Calculated properties

With r2SCAN-L, we obtain for a Bi-on-Sb substitution in Sc4C2SbP [P-6m2, #187] (1 in every 4 substituted) a D(E) averaged from about 0.4 eV below to about 0.4 eV above EF of 0.232 states/eV per atom.
Calculations on a Pb-on-In substitution in GaInNAs [P3m1, #156] (1 in every 9 substituted) with DFT-PBEsol yield a D(E) averaged from about 0.4 eV below to about 0.4 eV above EF of 0.158 states/eV per atom.
Calculations on HgCs2F4(001) [I4/mmm, #139] (slab thickness = 7.1 Å) with WC yield a calculated electronic band gap of 2.60 eV.
With PBEsol+U, we obtain for CrLaS3(001) [Pnma, #62] (slab thickness = 19.4 Å) (remark: doubtful: it includes the strain energy of another functional's geometry) a surface formation energy of 0.83 J/m^2.
With N12, we obtain for pyrite-type GeN2(001) (slab thickness = 11.7 Å) a surface formation energy of 1.65 J/m^2.
Calculations on InAl2Sn3Ba6 [Cm, #8] with DFT-PBEsol yield a formation energy of -0.41 eV atom⁻¹.
Calculations on V3Ru3Ga2 [R3m] with DFT-PBEsol yield a volume of 13.2 Å³ per atom.
With SG4, we obtain for neutral antisite Ti on the Ge sublattice (site 2 of 2) in ordered Hf0.5Ti0.5GeO4 [Imm2, #44] (periodic cell with 24 atoms) a calculated widest DOS gap near the Fermi level EF of 1.783 eV and a calculated energy gap between occupied and unoccupied states of 1.783 eV.
Calculations on zinc-blende indium phosphide(110) [F-43m, #216] (slab thickness = 10.4 Å) with WC yield a calculated electronic band gap of 1.09 eV. As measured, bulk InP (cubic (-43m), F-43m) has a band gap of 1.35 eV.
Calculations on a freestanding sheet of BiCuSeTe with DFT (LDA) yield an electron affinity of 4.93 eV.
Calculations on Ni2ScGe2 [I4/mmm, #139] with N12 yield a D(E) averaged from about 0.4 eV below to about 0.4 eV above EF of 0.687 states/eV per atom.
With DFT-PBEsol, we obtain for a vanadium-on-Ti substitution in C11b PdTi2 (V doping level: 25%) a D(E) averaged from about 0.4 eV below to about 0.4 eV above EF of 1.026 states/eV per atom.
Calculations on the neutral Au vacancy in GaAuY4O [P2_1/m, #11] (periodic cell with 28 atoms) with DFT-PBEsol yield a D(E) averaged from about 0.4 eV below to about 0.4 eV above EF of 0.585 states/eV per atom.
Calculations on Co2Rh(100) [P4/nmm, #129] (slab thickness = 3.9 Å) with optPBE-vdW (remark: doubtful: it includes the strain energy of another functional's geometry) yield a surface formation energy of 2.42 J/m^2.
With hybrid DFT (HSE06), we obtain for a Ga-on-Si substitution in wurtz-stannite MnCu2SiSe4 (1 in every 4 substituted) a calculated widest DOS gap near the Fermi level EF of 1.675 eV, a calculated energy gap between occupied and unoccupied states of 0.000 eV, a net spin magnetization integrated over the cell of 19 Bohr magnetons and a largest atomic spin magnetic moment of 4.468 Bohr magnetons.
With DFT-PBEsol, we obtain for Fe3Ti2Sb2(11-20) [R3m, #160] (slab thickness = 6.3 Å) a calculated electronic band gap of 0.00 eV.